DFT results

When vacancy-mediated Ir diffusion in AlTa₂C (P6₃/mmc) (substituting for Al, as a complex with a vacant Al site) is calculated with optB86b-vdW on r2SCAN geometries (remark: not checked against measurements), the solute-vacancy binding energy (positive if they attract) is -0.04 eV.
We ran optB86b-vdW on r2SCAN geometries on Cd migration by the vacancy mechanism in MoC (P-6m2) (on Mo's site, paired with a vacancy of Mo) (remark: not checked against measurements) and found that its solute-vacancy binding energy (positive if they attract) is 0.92 eV.
We ran optB86b-vdW on r2SCAN geometries on vacancy-mediated Cd diffusion in AlNi (Pm-3m) (substituting for Ni, as a complex with a vacant Ni site) (remark: not checked against measurements) and found that its solute-vacancy binding energy (positive if they attract) is 0.12 eV.
We ran PBEsol on r2SCAN geometries on vacancy-mediated Ti diffusion in AlMo₃ (Pm-3n) (substituting for Mo, as a complex with a vacant Mo site) (remark: not checked against measurements) and found that its solute-vacancy binding energy (positive if they attract) is 0.10 eV.
We ran RPBE on r2SCAN geometries on vacancy-mediated Sc diffusion in Ni₃Si (Pm-3m) (from substitutional Sc on the Ni sublattice plus an Ni vacancy, the most stable pair having Sc on an Si site) (remark: not checked against measurements; the host rearranges differently round the pair and the lone vacancy) and found that its solute-vacancy binding energy (positive if they attract) is 0.49 eV.